Compound, Case, Theory, G/A (ballistic) across (001) [×10¹⁵ S/m²], G/A (ballistic) across (110) [×10¹⁵ S/m²], G/A (ballistic) across (111) [×10¹⁵ S/m²]
filled skutterudite LaRu4P12, r2SCAN-optimized geometry, LAK, 0.133, 0.144, 0.151